{"formula": "Si-Si bond cleavage in Si(OH)3-SiH2OH (a cluster model of silicon) by OH⁻ in aqueous solution", "case": "explicit solvation by 3 further H2O, 1 mol dm⁻³ etchant, by an associative mechanism", "xc": "ωB97M-V/C-PCM//B3LYP-D4", "remark": "this method missed its lab check; the change with temperature is unreliable", "decadic logarithm of the Eyring–Polanyi rate per bond in s⁻¹ at 80 °C with etchant at 1 mol dm⁻³": 6.4}
{"formula": "bare Ru(0001)", "case": "surface Ru atom (bonded to H and 9 Ru; level with the adsorbate-free surface's top heavy atom; one of 2 alike) beside intact adsorbed Mo(NMe2)4, coverage 0.99 per nm²", "xc": "r2SCAN ΔSCF on r2SCAN+rVV10 geometries", "remark": "its lab check passed, but had no case like this", "Ru 3d5/2 BE (vs. EF, one-point calibration to experiment) [eV]": 279.66, "Ru 3d5/2 CLS relative to the substrate component [eV]": -0.34, "Ru 3d5/2 core-level shift excluding final-state screening, relative to the same line of the substrate [eV]": -0.31, "final-state contribution to the Ru 3d5/2 core-level shift relative to the substrate peak [eV]": -0.03}
{"formula": "pair of neutral Mg and Zn atoms in vacuum", "case": "lowest electronic state found, unrestricted calculation", "xc": "scalar-relativistic CCSD(T)", "remark": "unlike r2SCAN's", "twice the total spin projection (2S_z) at 1.6 Å": 0.00}
{"formula": "4H-SiC", "case": "C-site Hf (HfC), 4H, 1×10²⁰ cm⁻³ of neutral Hf_C(h), relaxed off-center, Hf_i–V_C-like", "xc": "r2SCAN + T-matrix and Boltzmann transport", "remark": "this method missed its lab check", "mean phonon-defect scattering rate τ⁻¹ at 2 THz from the force-constant perturbation VK alone [ns⁻¹]": 0.81, "mean phonon-defect scattering rate τ⁻¹ at 3 THz from the force-constant perturbation VK alone [ns⁻¹]": 5.7, "mean phonon-defect scattering rate τ⁻¹ at 4 THz from the force-constant perturbation VK alone [ns⁻¹]": 88, "mean phonon-defect scattering rate τ⁻¹ at 6 THz from the force-constant perturbation VK alone [ns⁻¹]": 110, "mean phonon-defect scattering rate τ⁻¹ at 8 THz from the force-constant perturbation VK alone [ns⁻¹]": 210, "mean phonon-defect scattering rate τ⁻¹ at 12 THz from the force-constant perturbation VK alone [ns⁻¹]": 150}
{"formula": "the reaction SiI* → I* + Si* on Mo(110) precovered with 16.9 Si per nm²", "case": "1.12 nm² cell", "xc": "harmonic transition-state theory on RPBE//rev-vdW-DF2", "remark": "the barrier may be too high, as the path starts above the reactants' lowest state; the saddle has no imaginary mode on a rigid slab", "log10 of the backward rate constant in site⁻¹ s⁻¹ at 300 °C and unit coverages": 9.4}
{"formula": "a-AlN", "case": "one H2O molecule, guest in the most stable position of one cell, its centre 2.48 Å from the nearest atom of the empty glass, nearest guest–host pair H–N at 1.62 Å", "xc": "PBE0-D3(BJ) on r2SCAN+rVV10 geometries", "remark": "not checked against measurements; a learned potential made the glass; bonds of the glass change; for the intact gas, which may also react with the glass", "gas insertion energy E_ins (w.r.t. the free gas, negative for binding) [eV]": -0.33}
{"formula": "non-crystalline In–Ga–Zn oxide with [In]:[Ga]:[Zn] = 1:1:4", "case": "H atom (neighbours Zn at 1.67 Å (which has 3 O), Zn at 1.70 Å (4 O); nearest O at 2.57 and 2.63 Å) at interstitial H (charge 0; as H on metal; nearest metals Zn at 1.7 Å, Zn at 1.7 Å, Zn at 3.3 Å, Ga at 3.4 Å and In at 3.5 Å)", "xc": "LAK on r2SCAN geometries", "remark": "a learned potential made the glass; the structure isn't a minimum in HSE06; this form is never the stable one in HSE06", "site-projected s spin magnetisation (PAW sphere) [electrons]": 0.109}
{"formula": "amorphous oxide of In and Zn in the atomic ratio 1:5", "case": "O atom (bonded to 4 Zn; 3.78 Å from the defect) at an O vacancy holding two H (charge +2; as one H on metal and a hydroxyl; the missing O was bonded to 3 In; nearest metals In at 2.1 Å, In at 2.2 Å, In at 2.9 Å, Zn at 3.5 Å and In at 3.6 Å)", "xc": "LAK on r2SCAN geometries", "remark": "such values missed their lab check; a learned potential made the glass", "¹⁷O NMR quadrupolar coupling parameter C_Q [MHz]": 1.67}
{"formula": "Sn5 cluster adsorbed on monolayer WSe2", "case": "adsorption only, no surface reaction", "xc": "r2SCAN+rVV10", "remark": "this method missed its lab check", "energy of the heaped or upright form less the flat-lying form [eV]": -0.84}
{"formula": "the reaction HCHO* → CH2* + O* on Rh(211)", "xc": "r2SCAN+rVV10//rev-vdW-DF2", "remark": "not checked against measurements; the slab's lower magnetic state isn't used", "ΔE_rxn (species adsorbed separately) [eV]": -0.32}
{"formula": "alpha-Al2O3", "sg": "R-3c, No. 167", "case": "Al-site As (AsAl), net charge 0 e", "xc": "DFT-r2SCAN", "remark": "such values missed their lab check", "ΔEB(O 1s) relative to the perfect crystal (initial state, mean of 3 atoms 2.0 Å from the defect centre) [eV]": 0.08, "ΔEB(O 1s) relative to the perfect crystal (initial state, mean of 3 atoms 2.1 Å from the defect centre) [eV]": 0.21, "ΔEB(O 1s) relative to the perfect crystal (initial state, mean of 3 atoms 3.2 Å from the defect centre) [eV]": 0.05, "ΔEB(O 1s) relative to the perfect crystal (initial state, mean of 3 atoms 4.2 Å from the defect centre) [eV]": -0.12, "ΔEB(O 1s) relative to the perfect crystal (initial state, mean of 2 atoms 5.0 Å from the defect centre) [eV]": 0.09}
{"formula": "gaseous AsH2(OH)", "case": "name: hydroxyarsine", "xc": "ωB97M-V//ωB97X-D3(BJ)", "E(cation, optimized) − E(cation, neutral geometry) [eV]": -1.02}
{"formula": "CF2 adsorbed on bare GaAs(110)", "case": "coverage 0.74 per nm², intact", "xc": "rev-vdW-DF2//r2SCAN+rVV10", "remark": "the same calculation in r2SCAN+rVV10 missed its lab check; a bond of the surface opens", "energy of adsorption, negative when adsorption is favorable [eV]": -1.19}
{"formula": "TiCl4 on GaN(0001) with F:top-Ga = 3:4", "case": "coverage 0.95 × 10¹⁴ cm⁻², molecular state", "xc": "r2SCAN+rVV10", "remark": "partly dissociated, with a bond stretched by over 18%; the slab has an unscreened polarization field; a bond of the surface opens", "surface deformation energy [eV]": 2.30, "adsorbate distortion energy [eV]": 1.96, "interaction energy of the strained adsorbate and surface in the distortion/interaction analysis [eV]": -6.69, "nonlocal dispersion contribution to the adsorption energy [eV]": -0.48, "adsorption-induced change in zero-point energy [eV]": 0.03, "highest-frequency harmonic mode of the adsorbate [cm⁻¹]": 487}
{"formula": "gas-phase ion-pair formation e⁻ + TaCl4(SMe) → TaCl4⁺ + SMe⁻ + e⁻", "xc": "r2SCAN-D4//ωB97X-D3(BJ)", "remark": "not checked against measurements", "thermodynamic threshold energy at 0 K [eV]": 8.12}
{"formula": "Cl on O's site in amorphous In-Ga oxide (In:Ga = 2:1)", "case": "at an O site originally bonded to In at 2.08 Å, In at 2.14 Å, In at 2.15 Å, In at 2.40 Å", "xc": "DFT-r2SCAN", "remark": "a learned potential made the glass; not checked against measurements; one site in one model", "ΔE for filling V_O with ½Cl2 (q = 0 → +1, EF = E_CBM, negative if favorable) [eV]": -1.53, "ΔE for filling V_O with ½Cl2 (q = +2 → +1, EF = E_CBM, negative if favorable) [eV]": -0.84}
{"formula": "oxygen vacancy point defect in non-crystalline Ga2O3", "case": "independent structural model 7 with 180 atoms", "xc": "DD-PBE0", "remark": "a learned potential made the glass; not checked against measurements; corrected for the glass's own relaxation", "long-range Em from the lowest-energy site in the +2 charge state [eV]": 1.76}
{"formula": "WSi2", "sg": "I4/mmm", "case": "cleavage on the (100) plane, C11b structure, cut between atomic planes 1.61 Å apart, with W and Si outermost on both sides", "xc": "DFT-r2SCAN", "remark": "not checked against measurements", "relaxed cleavage energy (sum over both faces, 1×1 cell) [J/m^2]": 5.77, "ideal work of separation W_sep to create two unrelaxed surfaces [J/m^2]": 6.10, "peak tensile stress in unrelaxed cleavage [GPa]": 44.9, "critical opening δc at peak cohesive stress [Å]": 0.6, "rigid W_sep per broken bond [eV]": 0.79}
{"formula": "interstitial H in amorphous In-Ga-Zn oxide (In:Ga:Zn = 5:1:6)", "case": "162-atom sample no. 1, Fermi level at the conduction band minimum, against ½H2", "xc": "HISS", "remark": "a learned potential made the glass; not checked against measurements", "formation energy at the most stable site in charge state +1 [eV]": -0.87, "formation energy E_f at the most favorable site for charge -1, with the -1 state restricted to the hydride [eV]": 0.70}
{"formula": "GeH2(OH)-TeGeH3 + H2O2 reaction in water (Ge–Te bond oxidation, cluster model of GeTe)", "case": "1 M etchant, +3 explicit H2O, multi-step oxidation", "xc": "LC-ωPBE-D3(BJ)/SMD//B3LYP-D4", "remark": "this method missed its lab check; B3LYP-D4 and ωB97M-V disagree, so the saddle may be misplaced", "largest free energy barrier at 25 °C measured from the reactants or any preceding minimum [kJ mol⁻¹]": 142.5, "decadic logarithm of the Eyring–Polanyi rate per bond in s⁻¹ at 25 °C with etchant at 1 mol dm⁻³": -12.2}
{"formula": "the aqueous cleavage of the Si-O bond of Si(CH3)(OH)2-OSiH3 (a cluster model of a low-k organosilicate) by HF with H3PO4", "case": "3 further explicit waters, etchant at 1 mol/L, its parts already together, associative path", "xc": "ωB97M-V/C-PCM//B3LYP-D4", "remark": "this method missed its lab check; in ωB97M-V/SMD it lies below a neighboring minimum, so is no barrier from that side", "TS2 free energy referenced to the free reactants (H-transfer step, T = 25 °C) [kJ mol⁻¹]": 56.2, "ΔG(TS3, Si–O cleavage) vs. separated reactants at 25 °C [kJ mol⁻¹]": 59.3}
{"formula": "V_O–H complex near the a-Al2O3/a-In3GaZn2O8 interface", "case": "distance from interface 1 into the amorphous In3GaZn2O8: 1.3 Å", "xc": "DFT-HSE06", "remark": "one site in one model; one charge is only metastable; the passivant doesn't stay bonded at the defect; includes a wider rearrangement of the stack; this method missed its lab check", "E(+3/+2) − EV, with EV of amorphous In3GaZn2O8 [eV]": 3.43}
{"formula": "the aqueous cleavage of the Zr-O bond of Zr(OH)2F-OZr(OH)3 (a cluster model of ZrO2) by F⁻", "case": "3 further explicit waters, etchant at 1 mol/L, an alternative to the lowest path found, a path on which the metal first binds the new group", "xc": "r2SCAN-D4/SMD//B3LYP-D4", "remark": "this method missed its lab check; the metal has fewer neighbors than in many solids, so may react far more easily than its film; the metal may hold too few waters; ωB97M-V's barriers on metals are below measured ones; forms with a further bridge, which can be much lower, were left out", "largest free energy barrier at 25 °C measured from the reactants or any preceding minimum [kJ mol⁻¹]": 52.8}
{"formula": "gas-phase reaction SiH2(C2H4) → SiH2 + C2H4", "xc": "ωB97M-V//PBE0-D3(BJ)", "remark": "not checked against measurements", "reaction enthalpy for bond cleavage at 298 K [kJ mol⁻¹]": 191.2, "ΔrG (298 K, 1 bar) [kJ mol⁻¹]": 143, "ΔrG (500 K, 1 bar) [kJ mol⁻¹]": 111, "ΔrG (700 K, 1 bar) [kJ mol⁻¹]": 80}